First-principles data

1. Au₂LiMg₃ (P3̄m1, no. 164): DFT (PBE) (remark: doubtful: it includes the strain energy of another functional's geometry) energy of mixing from MgAu and MgLi in the Pm-3m structure -115.9 meV/atom